Formula & Symmetry & Functional & Energy of formation [eV per atom] \\
\hline
Hf1 Pt3 S3 Se5 & Pm & HSE06+D3(BJ) & -0.73 \\